Computed values

AsCu₄LaP₂ (P4/nmm, no. 129), neutral P on the Cu site, 32 atoms per supercell by HSE06 => density of states N(E) averaged over approximately EF ± 0.4 eV 0.156 states/eV per atom
N₃NbZr₃ (001) surface (Cmcm, no. 63), film 9.2 angstroms in thickness by r²SCAN+SOC => density of states N(E) averaged over approximately EF ± 0.2 eV 0.513 states/eV per atom
LaO₂TeY (I4mm, no. 107) by PBEsol => minimum optical phonon frequency ω_min at the Γ point (imaginary modes negative) 73.88 1/cm
IrMnMoSi (F-43m, no. 216) by r²SCAN+rVV10 (remark: doubtful: it includes the strain energy of another functional's geometry) => ΔHf -0.47 eV per atom
AlB₃P₄ (R3m, no. 160), neutral B-site vacancy (site 1 of 3), 32 atoms per supercell by r²SCAN+D3(BJ) => computed max. energy gap near EF 0.297 eV, computed electronic gap between occupied and empty levels 0.000 eV
CdMgS₆Zn₄ (Cm, no. 8) by HSE06 (remark: doubtful: it includes the strain energy of another functional's geometry) => MgZn₂S₃–CdZn₂S₃ mixing energy (Cmc21 endmembers as reference) 0.458 meV atom⁻¹
BeCN₂, (100)-oriented film, ~9 Å thick, indexed on the ordered crystal's axes by HSE06 => computed band gap Eg 5.20 eV
wurtsalt ZnZrN2 (P3m1), (11-20) surface, 8.2 Å film by r²SCAN+rVV10 => electron affinity (EA) 2.05 eV
ordered ScTa₀.₅Nb₀.₅Ge (001) surface (P-4m2, no. 115), film 14.7 angstroms in thickness by LDA => computed band gap Eg 0.00 eV
MgCo (Fd-3m), neutral Co vacancy (site 2 of 2), 24-atom cell, Mg-rich by PBEsol => formation energy E_f 1.14 eV
Ba₂S (P4/nmm, no. 129), neutral Ba-site vacancy (5-fold site), 24 atoms per supercell by r²SCAN+SOC => density of states N(E) averaged over approximately EF ± 0.4 eV 0.647 states/eV per atom
Co₃Ir₃Rh₃TaV₂ (P-1, no. 2) by r2SCAN => density of states N(E) averaged over approximately EF ± 0.4 eV 0.656 states/eV per atom, Voigt–Reuss–Hill shear modulus 176.6 GPa, Hill Young's modulus EH 442.2 GPa, VIrRhCo–TaIrRhCo mixing energy (Pmmm endmembers as reference) 13.43 meV atom⁻¹, Poisson's ratio from the Hill-averaged bulk and shear moduli 0.252, longitudinal acoustic velocity (polycrystalline average) 6.109 km s⁻¹
Al₂Ca₂Se₅ (P-3m1, no. 164), neutral Se self-interstitial, 36 atoms per supercell by PBEsol0 => computed max. energy gap near EF 2.416 eV, computed electronic gap between occupied and empty levels 2.416 eV
Hf₂S₆Zr (P-31m, no. 162) by r2SCAN => hole effective mass (harmonic mean over directions) 0.782 mₑ
PdNi5PtGe4 (P3m1) by HSE06 => density of states N(E) averaged over approximately EF ± 0.4 eV 0.357 states/eV per atom
Ca₆CuGa₆PdSn₄ (P-62m, no. 189) by r2SCAN => density ρ 5.294 g/cc, mean nearest-neighbour distance 2.843 Å, a 7.249 Å, lattice parameter c 8.986 Å, average nearest-neighbor distance around Pd (CN = 9) 2.826 Å, average nearest-neighbor distance around Cu (CN = 9) 2.807 Å